First-principles data

Within DFT (r2SCAN), ZrPd3Au3 (space group #176) is found to have a ΔE_f of -0.43 eV per atom.
Within DFT (r2SCAN), Ti3PtO (space group #63) is found to have a ΔE_f of -1.61 eV per atom.
Within DFT (r2SCAN), LaIrSn5 (space group #123) is found to have a ΔE_f of -0.37 eV per atom.
BaSrGaGe (space group Amm2) was studied in DFT (r2SCAN), where its ΔE_f equals -0.62 eV per atom.
Cs2BaI4 (space group C2/m) was studied in r²SCAN+rVV10, where its ΔE_f equals -1.89 eV per atom.
Ag2PoAt (space group P-1) was studied in r²SCAN+rVV10, where its ΔE_f equals -0.03 eV per atom.
C6H18F4GeP2 (space group #14) was studied in r²SCAN+rVV10, where its ΔE_f equals -0.63 eV per atom.
Within DFT (r2SCAN), NaCuS4O14 (space group #14) is found to have a ΔE_f of -1.29 eV per atom.
Ca3Pd2Sn3 (space group #12) was studied in DFT (r2SCAN), where its ΔE_f equals -0.74 eV per atom.
Sr2Rh4Ga3Sn (space group #115) was studied in DFT (r2SCAN), where its ΔE_f equals -0.70 eV per atom.
Within DFT (r2SCAN), Zr3NiIrCuAl3 (space group #174) is found to have a ΔE_f of -0.74 eV per atom.
Within r²SCAN+rVV10, C2H2CdIN3S (space group Pbcn) is found to have a ΔE_f of -0.15 eV per atom.
Within DFT (r2SCAN), Mg5Pd6Au (space group Immm) is found to have a ΔE_f of -0.67 eV per atom.
Within DFT (r2SCAN), MgPdAs (space group F-43m) is found to have a ΔE_f of -0.59 eV per atom.
La2GeSi2 (space group C2/m) was studied in DFT (r2SCAN), where its ΔE_f equals -0.73 eV per atom.
SrGa2SiO6 (space group #15) was studied in DFT (r2SCAN), where its ΔE_f equals -2.62 eV per atom.